We ran rev-vdW-DF2 on the band of the O-Si stretch of SiH bonded to Hf and two O (one mode per cell) at the reacting site after the step O-H* + SiH3(NSi2H6) → O-SiH3* + disilazane on hydroxylated monoclinic HfO2(-111), with 2.3 terminal OH and 2.3 bridging OH per nm² (1.3 nm² cell) (remark: not checked against measurements; the product may have lower forms) and found that its infrared intensity (per cell, field normal to the surface) is 40 km/mol. We ran LDA on r²SCAN+rVV10 geometries on the short-circuited W(110)/Pca2_1-Hf0.5Zr0.5O2(001)/W(110) heterostructure (8 cation planes thick, ordered alloy, bcc W strained to fit the film, abrupt single-domain model, polarization counted from cubic fluorite, with Mo in place of the metal of the electrode's first plane at its top interface, polarized away from the top interface) (remark: not checked against measurements) and found that its shift of the top interface's electron barrier from the unmodified interface's is 0.06 eV. We ran transition-state theory on RPBE with r²SCAN+rVV10's prefactor on a lone Pt ad-atom on Au(111) (remark: the same calculation in r2SCAN+rVV10 missed its lab check on barriers; only a scale, as the barrier is under 3 kT) and found that its rate per path of hopping in the easiest direction (400 °C) is 2e+11 s⁻¹. When interstitial H in the near-interface region of the SiO2/GaN(1-100) system (0.1 Å into the amorphous SiO2 from interface 1, bonded to 1 N at charge +1, bonded to 1 N at charge -1) is calculated with HSE06 (remark: one site in one model; the H stays a proton, with its electrons on the stack's own atoms; this method missed its lab check), the transition level above valence band of GaN (0/-1) is 2.95 eV, the transition level below conduction band of GaN (0/-1) is 0.26 eV, the transition level above valence band of amorphous SiO2 (0/-1) is 3.85 eV and the transition level below conduction band of amorphous SiO2 (0/-1) is 3.63 eV. We ran r²SCAN+rVV10 on initially bare Ru(10-10), after adsorbing 4.4 Br per nm² (0.92 nm² cell) (remark: r2SCAN+rVV10's magnetism here may be an artefact; this method missed its lab check on level shifts) and found that its work function is 5.21 eV and its change in work function from the unmodified surface is 0.35 eV. When MoF6* → MoF5* + F* on H-precovered, Si-terminated tetragonal MoSi2(112) (7.3 H/nm²) (1.24 nm² cell) is calculated with optB88-vdW//rev-vdW-DF2 (remark: the same calculation in rev-vdW-DF2 missed its lab check on clean surfaces' barriers; the layer rearranges into a higher form than its reference, and a lower one may exist; a ligand has nearly left the adsorbed molecule; the surface itself rearranges; the saddle is mainly another motion than the bond's breaking), the activation barrier from the adsorbed reactant is 0.35 eV. We ran harmonic transition-state theory on rev-vdW-DF2 on SiH2I2* dissociation to SiH2I* and I* on the Co/Si-terminated CoSi(100) surface at a preadsorbed CO coverage of 3.4 nm⁻² (1.17 nm² cell) (remark: this method missed its lab check on clean surfaces' barriers) and found that its log10 of the backward rate constant in s⁻¹ (300 °C, per site at unit coverages) is 1.9 and its log10 of the reaction probability per collision from the gas (300 °C, if the layer doesn't block it) is 0.0. When the recoil ejection of ZnCl from the surface of initially clean amorphous InGaZnO4 in which O is replaced by 2 Cl, 0.9 per square nanometre (kick along the outward normal to the group ZnCl as a whole with ligands that it shared with its neighbours, which has 2 Zn-O, 1 Zn-Cl and 1 Cl-Zn bonds to the surface and whose Zn lies 1.37 Å below the highest atom, 1.16 nm² cell at 0 K) is calculated with HSE06 on r²SCAN geometries (remark: not checked against measurements; a learned potential made the glass), the frozen-atom removal energy (to take neutral ZnCl far away with every atom frozen) is 6.51 eV. We ran PBEsol ΔSCF on r²SCAN+rVV10 geometries on a Si atom (in C4H13N2Si; bonded to H and 2 N, and to O of the surface) of the adsorbed product of the step O-H* + SiH(NMe2)3 → O-SiH(NMe2)2* + HNMe2 on hydroxylated bixbyite In2O3(111), with 3.4 bridging OH per nm² (coverage 0.56 per nm²) (remark: its lab check passed, but had no case like this; the product may have lower forms) and found that its core-level Si 2p3/2 binding energy (from the vacuum level of the adsorbate-free surface, calibrated to one measured line) is 105.58 eV. When the elementary step Al(CH3)2ClF* → Al(CH3)2F* + Cl* at the Al/Ru-terminated (110) surface of RuAl is calculated with harmonic transition-state theory on RPBE//rev-vdW-DF2 (remark: an adsorbate has partly split), the log10 of the forward rate constant in s⁻¹ (200 °C) is 12.6, the log10 of the forward rate constant in s⁻¹ (300 °C) is 12.6 and the log10 of the forward rate constant in s⁻¹ (400 °C) is 12.6. We ran rev-vdW-DF2 on r²SCAN+rVV10 geometries on the reaction Si-F + H2S → Si-SH + HF of one molecule with one Si-F bond in fluorinated silicate glass (SiOF) containing 7 at.% F (Si36F8O68 cell) (mean over 3 typical bonds) (remark: barely checked against measurements; the glass is a bond-switching model; probably about 0.2 eV too low, to judge by coupled cluster on molecules) and found that its transition-state energy (relative to the free gas and the empty glass) is 1.64 eV and its activation barrier (from the molecule's lowest state beside the bond) is 1.65 eV. We ran LAK on r²SCAN geometries on a Ga atom (neighbours O at 1.83, 1.85 and 1.85 Å; nearest metal Ga at 2.81 Å; 3.41 Å from the defect) with the most spin in its sphere at an O vacancy holding one H (charge 0; as H on metal; the missing O was bonded to 2 Ga and 1 Zn; nearest metals Ga at 1.6 Å, Zn at 1.8 Å, Ga at 3.0 Å, Zn at 3.3 Å and Ga at 3.4 Å) in a-GaZnO (Ga:Zn = 2:1) (remark: not checked against measurements; a learned potential made the glass; the isotropic part lacks core polarization; this form is never the stable one in HSE06) and found that its isotropic ⁶⁹Ga hyperfine coupling is 1454 MHz, its principal ⁶⁹Ga hyperfine value (smallest in size) is 1385 MHz, its principal ⁶⁹Ga hyperfine value (middle in size) is 1389 MHz and its principal ⁶⁹Ga hyperfine value (largest in size) is 1588 MHz. We ran PBEsol on HSE06 geometries on a complex of an O self-interstitial and an O self-interstitial in C-type O3Y2 (charge +1, spin 1/2, about C1 symmetry, nucleus: O with 4 Y at 2.22 to 2.35 Å, 2.95 Å from the atom with the most spin) and found that its isotropic ¹⁷O hyperfine coupling a is -1.89 MHz, its axial ¹⁷O hyperfine coupling b (A∥ = a + 2b) is -4.48 MHz, its quadrupole coupling eQVzz/h of ¹⁷O is 0.85 MHz and its net spin on the atom (in its Voronoi cell) is 0.028 electrons. We ran r²SCAN on a Si vacancy near the interface of pseudomorphic Ge on Si(001) (0.7 Å into the Si from interface 1, at a site bonded to 2 Ge + 2 Si) (remark: one site in one model; shallow levels aren't counted; a nearby site is lower; a lower state of another sort isn't counted) and found that its stable charge across the gap of Ge is -2 e. We ran r²SCAN+rVV10//rev-vdW-DF2 on acac(ads) + CH3CH2OH(ads) → Hacac(ads) + CH3CH2O(ads) on Pt(111) (Hacac: acetylacetone (enol), acac: acetylacetonate) (remark: the same calculation in rev-vdW-DF2 missed its lab check) and found that its activation barrier from the separately adsorbed reactants is 0.26 eV. When the reaction Si2Cl6* → 2 SiCl3* on Ni/Si-terminated NiSi(111) precovered with 0.6 iPr-dad per nm² (1.54 nm² cell, iPr-dad: 1,4-diisopropyl-1,4-diazabutadiene) is calculated with harmonic transition-state theory on r²SCAN+rVV10//rev-vdW-DF2 (remark: the same calculation in rev-vdW-DF2 missed its lab check on clean surfaces' barriers; only an estimate, as no saddle converged; may be too fast, as any rise to the separated fragments isn't counted), the log10 of the forward rate constant in s⁻¹ (200 °C) is 7.2, the log10 of the forward rate constant in s⁻¹ (300 °C) is 8.1, the log10 of the forward rate constant in s⁻¹ (400 °C) is 8.7 and the log10 of the reaction probability per collision from the gas (300 °C, if the layer doesn't block it) is -3.4. When Br in an interstitial position in c-AsB (in the lowest form on its migration path) is calculated with PBEsol (remark: not checked against measurements), the lowest principal value of the elastic dipole (positive if it expands the crystal) (charge +1, Fermi level at the valence band top) is 10.5 eV, the middle principal value of the elastic dipole (positive if it expands the crystal) (charge +1, Fermi level at the valence band top) is 15.2 eV and the highest principal value of the elastic dipole (positive if it expands the crystal) (charge +1, Fermi level at the valence band top) is 48.0 eV. When a C atom (bonded to 2 O and C, and to O and La of the surface) of intact adsorbed acetic acid on bare hexagonal La2O3(0001) (coverage 0.83 per nm²) is calculated with PBEsol ΔSCF on r²SCAN+rVV10 geometries (remark: not checked against measurements; at best metastable, as a reacted form is lower; a little less sure, as it converged slowly), the core-level C 1s binding-energy shift (relative to C bonded to 2 O and C in gaseous AcOH) is -2.04 eV. When the reaction Ru(dmbd)(CO)3(g) + 6 AlH3(N(CH3)3)(g) → RuAl6(s) + 6 N(CH3)3(g) + 2 CH3CHCH2(g) + 3 CO(g) + 8 H2(g) (dmbd: 2,3-dimethylbutadiene) is calculated with optB88-vdW//rev-vdW-DF2 (remark: this method missed its lab check, putting depositions too far uphill), the electronic reaction energy is 1.65 eV, the reaction free energy with each gas at 1 bar (200 °C) is -6.22 eV, the reaction free energy with each gas at 1 bar (300 °C) is -7.76 eV and the reaction free energy with each gas at 1 bar (400 °C) is -9.31 eV. We ran r²SCAN on an O atom (bonded to 4 Zn; 2.90 Å from the defect) at an O vacancy (charge 0; the missing O was bonded to 1 In and 3 Zn; nearest metals Zn at 1.6 Å, Zn at 1.8 Å, Zn at 1.8 Å, In at 2.6 Å and Zn at 3.1 Å) in amorphous In-Zn oxide (In:Zn = 1:3) (remark: such values missed their lab check; a learned potential made the glass) and found that its quadrupole coupling C_Q of ¹⁷O is 0.91 MHz and its field-gradient asymmetry η is 0.64. When TS3 of the aqueous Si(NH2)(OH)2-N(SiH3)2 + H2F3⁻ reaction (Si–N cleavage, cluster model of SiN_x) (3 further explicit waters, etchant at 1 mol/L, associative path; at this point: 2 H transfers) is calculated with B3LYP-D4/C-PCM, the Si-N distance (bond to the leaving group) is 1.929 Å and the magnitude of the imaginary frequency is 1022 cm-1. When Mo in an interstitial position in AlAs8Ga7 (space group F-43m) (an ordered alloy) is calculated with DD-RSH-CAM, the distance from the Mo atom to its nearest neighbour, Ga (charge +2) is 2.57 Å, the distance from the Mo atom to its nearest neighbour, Ga (charge +1) is 2.55 Å and the distance from the Mo atom to its nearest neighbour, Ga (charge 0) is 2.54 Å. When the homogeneous gas reaction SiCl4 + GeH3 → SiCl3 + GeH3Cl (abstraction route) is calculated with ωB97X-D3(BJ), the reaction entropy at 298 K and 1 bar is 22.6 J/(mol K) and the zero-point contribution to the reaction enthalpy is 5.8 kJ/mol. We ran rev-vdW-DF2 on r²SCAN+rVV10 geometries on the reaction Si-C + HBr → Si-Br + H-C of one molecule with one Si-C bond in a-SiOC (9 at.% C, H-free, Si42C10O64 supercell) (mean over 3 typical bonds) (remark: the same calculation in r2SCAN+rVV10 missed its lab check on reaction energies; the glass is a bond-switching model) and found that its reaction energy (from the free gas and the empty glass, negative if favourable) is 1.22 eV.